First-principles data

1. a-InGaZnO4 (cooling rate 3 K/ps), O atom (neighbours Ga at 1.85 Å (which has 4 O), Zn at 2.03 Å (4 O), Zn at 2.07 Å (4 O), Zn at 2.09 Å (4 O)), defect-free, quenched sample 4, 1 eV broadening, energy scale calibrated to ZnO's measured peak: r2SCAN with a full core hole (remark: such values missed their lab check; a learned potential made the glass) photon energy at which the O K-edge absorption cross section first reaches 0.25 Mb 532.60 eV, intensity-weighted mean energy of the O K-edge absorption (528–548 eV) 538.41 eV, X-ray absorption peak energy E_p (O K edge, 1st of 2 peaks) 534.9 eV, O K-edge absorption peak energy (2nd of 2 peaks) 538.6 eV
2. amorphous In-Ga-O with In:Ga = 3:1, O atom (neighbours In at 2.18 Å (which has 5 O), In at 2.26 Å (6 O), In at 2.27 Å (5 O), In at 2.31 Å (6 O)), defect-free, quenched sample 2, 1 eV broadening, energy scale calibrated to ZnO's measured peak: r2SCAN with half a core hole (remark: such values missed their lab check; a learned potential made the glass) photon energy at which the O K-edge absorption cross section first reaches 0.25 Mb 530.91 eV, intensity-weighted mean energy of the O K-edge absorption (528–548 eV) 538.19 eV, X-ray absorption peak energy E_p (O K edge, 1st of 3 peaks) 532.9 eV, O K-edge absorption peak energy (2nd of 3 peaks) 537.0 eV, O K-edge photoabsorption peak location (no. 3 of 3) 544.0 eV